Computed values

[r²SCAN, against HSE06's band edges] Cs6CaV2O8Te (P-3m1), N on O's site: dopant acceptor level above the valence-band top = 0.87 eV, defect's deepest level, from the nearer band edge = 0.87 eV